First-principles data

Crystal & Case & Functional & Remark & log10(net TOF / s⁻¹) at 250 °C, without competing reactions & log10(net TOF / s⁻¹) at 400 °C, without competing reactions & log10(net TOF / s⁻¹) at 550 °C, without competing reactions \\
\hline
Ru(0001), with a quarter layer of O in hcp hollows (2×2) & reaction MoCl5 → MoCl4* + Cl* at a full inhibitor layer of aniline (bound by aniline → C6H6N* + ½ H2; 4.0 per nm²), 1.76 nm² cell, gas at 10 Pa & transition-state theory on optB88-vdW//r²SCAN+rVV10 & not checked against measurements; each molecule is taken to wait as the bound ion; from a constrained structure, not a true saddle; the adsorbed precursor is ionized, so this holds only at about one per cell; the product can fall back, so it assumes a further step that takes 1 s; the top may be a constrained point on the way into the layer; with estimated vibrations & -6.7 & -7.6 & -8.8 \\